amorphous HfO2 with 6.7 OH per nm², surface Hf atom (bonded to 6 O, and to F of the adsorbate; 3.3 Å below the adsorbate-free surface's top heavy atom) beside intact adsorbed SF4, coverage 0.84 per nm²
functional: PBEsol ΔSCF on r2SCAN+rVV10 geometries
remark: its lab check passed, but had no case like this; one small patch, and a learned potential made the glass; less sure for a transition metal in a compound
core-level Hf 4f7/2 binding-energy shift (relative to the substrate's own line): 0.33 eV